Computed values

When the isolated neutral Na–P diatomic system (lowest-energy state found, with respect to the isolated atoms) is calculated with scalar-relativistic ωB97M-V (remark: not checked against measurements), the interaction energy at a separation of 0.1 Å is 12197.3 eV, the interaction energy at a separation of 0.125 Å is 8565.1 eV, the interaction energy at a separation of 0.15 Å is 6323.0 eV, the interaction energy at a separation of 0.2 Å is 3741.9 eV, the interaction energy at a separation of 0.25 Å is 2358.5 eV and the interaction energy at a separation of 0.3 Å is 1564.7 eV.